Calculated properties

When tetragonal CaGa3Zn4 (No. 123) is calculated with r2SCAN meta-GGA, the width of the photon-energy range with hyperbolic dispersion is 0.00 eV and the mean imaginary part of the interband dielectric function from 800 to 2500 nm is 33. When C12H16N2O4S (C2) is calculated with r²SCAN+rVV10, the number of electrons in occupied 2p states per C atom is 2.9, the centroid of the occupied C 2p PDOS (E_VBM = 0) is -4.31 eV, the number of electrons in occupied 1s states per H atom is 0.6, the centroid of the occupied H 1s PDOS (E_VBM = 0) is -5.97 eV, the number of electrons in occupied 2p states per O atom is 4.9 and the centroid of the occupied O 2p PDOS (E_VBM = 0) is -2.40 eV. When hexagonal ErGe6Mn6 (No. 191) is calculated with r2SCAN meta-GGA (remark: 4f moments left out), the d ln M/d ln V is 1.01 and the bulk modulus −V(∂P/∂V) is 135 GPa. When LiZnRhF6 (P42nm) is calculated with r²SCAN shifted to the HSE06 gap, the refractive index for 589 nm light polarised normal to the c axis is 1.63 and the refractive index at 589 nm for light polarized along c is 1.68. When monoclinic BiInMg2 (No. 11) is calculated with r²SCAN+rVV10, the elastic shear modulus is 15.5 GPa, the Young's modulus is 41.5 GPa, the negative ratio of transverse to axial strain is 0.34, the volumetric mass density is 6.12 g/cm^3, the bulk modulus −V(∂P/∂V) is 41.9 GPa and the A^U is 0.24. When tetragonal Al2BCaRu2 (No. 123) is calculated with r2SCAN meta-GGA, the unscreened Drude ħω_p is 4.06 eV, the lowest volume plasmon energy Ep is 16.56 eV, the solar absorptance of an opaque sample is 53 %, the visible light transmittance of a 10 nm film is 43 %, the width of the photon-energy range with hyperbolic dispersion is 0.00 eV and the mean imaginary part of the interband dielectric function from 800 to 2500 nm is 19. We ran r2SCAN meta-GGA on orthorhombic AuC2N7Sr6 (No. 18) and found that its slope of Eg versus pressure is -13.9 meV/GPa, its calculated ∂Eg/∂(ln V) is 0.86 eV, its calculated hydrostatic deformation potential of the lowest direct gap (dE/d ln V) is 0.68 eV and its bulk modulus −V(∂P/∂V) is 61.9 GPa. We ran r²SCAN+rVV10 on tetragonal MnNiSe2 (No. 123) and found that its mean Ni Bader volume is 12.1 Å^3, its mean Mn Bader volume is 11.3 Å^3 and its mean Se Bader volume is 24.0 Å^3. When cubic FeIrTaTi (No. 216) is calculated with r2SCAN meta-GGA, the ε″ (interband, 0.5 eV) is 61, the ε″ (interband, 0.75 eV) is 30, the ε″ (interband, 1 eV) is 42, the ε″ (interband, 1.25 eV) is 39, the ε″ (interband, 1.5 eV) is 32 and the ε″ (interband, 2 eV) is 23. We ran r2SCAN meta-GGA on rhombohedral Al2As2EuO7 (No. 155) and found that its in-plane (ab) electron effective mass is 0.97 m₀ and its electron effective mass along the c axis is 9.7 m₀. We ran r²SCAN+rVV10 on Mn2TaSe6 (C2/m) and found that its bulk elastic modulus is 36 GPa. When trigonal O6SnSrW (No. 163) is calculated with HSE06 hybrid DFT, the calculated band-gap energy is 4.09 eV.